When BaFe(PO4)(OH) [P212121] is calculated with r2SCAN+U, the electron mass (along b) is 40 m_e.
We ran r2SCAN meta-GGA on GeV4Se4S4 [F-43m] and found that its band centre from the Fermi level (filled shells, Se 4p) is -3.34 eV, its electrons per atom (filled shells, S 3p) is 4.6 and its band centre from the Fermi level (filled shells, S 3p) is -4.08 eV.
We ran r2SCAN meta-GGA on Mg3NiAg2 [P4/mmm] and found that its states at the Fermi level per eV per atom of its element (Ni 3d) is 0.73 and its states at the Fermi level per eV per atom of its element (Ag 4d) is 0.028.
We ran r2SCAN meta-GGA on SrRu4B4 [P42/n] and found that its unscreened plasma energy of free electrons is 2.28 eV, its least unscreened plasma energy over polarisations is 2.11 eV, its lowest plasmon is 18.92 eV, its sunlight absorbed by an opaque piece is 48 %, its daylight through a 10 nm film is 23 % and its width of hyperbolic range is 0.00 eV.
When Ca2PtIn6 [P-3m1] is calculated with r2SCAN meta-GGA, the formation energy is -0.49 eV/atom.
We ran r2SCAN meta-GGA on Pd3GeAs [Pmc21] and found that its absorption of a small sphere in water (400 to 700 nm) is 17 μm²/μm³ and its absorption of a small sphere in water (700 to 1350 nm) is 5.0 μm²/μm³.
We ran r2SCAN+rVV10 on CeAgTeS [R-3m] and found that its other spins edge below the valence band top is 0.93 eV and its other spins edge above the conduction band bottom is 0.50 eV.
When La8RhGe5 [I-4] is calculated with r2SCAN meta-GGA, the resistivity times mean free path along worst axis is 188 ×10⁻¹⁶ Ω m² and the spin polarisation of current is -27 %.